First-principles data

Calculations on the TaHfGe (0 0 1) surface (No. 129) (slab thickness = 22.2 Å) with PET-OMat-S (machine-learned potential) yield a specific surface energy of 1.65 J/m^2.
Calculations on the (100) surface of AgIn4 (I4/m) (3.4 Å film) with HISS (remark: doubtful: it includes the strain energy of another functional's geometry) yield a specific surface energy of 0.55 J/m^2.
With BEEF-vdW, we obtain for Sc2NiAs (Amm2) a DOS within ~0.2 eV of EF of 0.689 states/eV per atom and a ⟨vF⟩ of 2.528 10⁵ m/s.
With r2SCAN+SOC, we obtain for the (010) surface of Ta11W (Cmmm) (13.9 Å film) a DOS within ~0.2 eV of EF of 1.248 states/eV per atom.
Calculations on Ga2PdIrLa (No. 129) with PBEsol (remark: without LO-TO splitting) yield a maximum zone-center phonon frequency (no LO-TO splitting) of 230 cm⁻¹.
Calculations on neutral V_In (site 5 of 7) in In7N2P2Sb3 (No. 160) (periodic cell with 42 atoms) with HSE06 yield a DOS within ~0.4 eV of EF of 0.225 states/eV per atom.
With LDA, we obtain for Sb_Ga in GaV2C (No. 194) (sublattice concentration 1/8) a DOS within ~0.4 eV of EF of 0.628 states/eV per atom.
Calculations on Zn2CaRb2S4 (No. 12) with HSE06 yield an electron effective mass of 0.29 m_0.
Calculations on Si substituting for Ge in Sc4Rh7Ge6 (Im-3m) (1 in 12) with HSE06 yield a DOS within ~0.4 eV of EF of 0.329 states/eV per atom.
With N12, we obtain for a neutral Co vacancy (site 1 of 2) in IrRhCoAl3 (Pmm2) (48-atom cell) (remark: doubtful) a net magnetic moment of the simulation cell (spin only) of 0.002 μB.
Calculations on Sn3Ti2Se10 (No. 12) with HSE12 yield a calculated energy gap of 0.00 eV.
With rev-vdW-DF2, we obtain for AlGaPbBr6 (R3) an electron effective mass of 0.46 m_0.